Task: estimate the RPBE on rescaled r²SCAN geometries result for the Ti_Ru–P_Ru defect pair in Ru (space group No. 194) (supercell of 96 sites, pair distance 2.78 Å, ideal sites 2.71 Å apart, 4 shared host neighbours) (remark: the same calculation in r2SCAN missed its lab check on indium's pairs in Cu and Ag; the interaction reaches far, so further shells and periodic images may matter).
Answer: binding energy (positive if they attract) 0.098 eV

Task: estimate the r2SCAN meta-GGA result for the Mo_Cu–Ti_Cu defect pair in Cu (space group No. 225) (supercell of 108 sites, pair distance 4.41 Å, ideal sites 4.37 Å apart, 2 shared host neighbours) (remark: this method missed its lab check on indium's pairs in Cu and Ag; the interaction reaches far, so further shells and periodic images may matter).
Answer: binding energy (positive if they attract) 0.178 eV

Task: estimate the PBEsol on rescaled r²SCAN geometries result for the Si-O pair (Si on Al's site and interstitial O) in RuAl (space group Pm-3m) (CsCl type structure, 108-site supercell) (remark: not checked against measurements).
Answer: binding energy (of the most stable configuration found, positive if they attract) 0.001 eV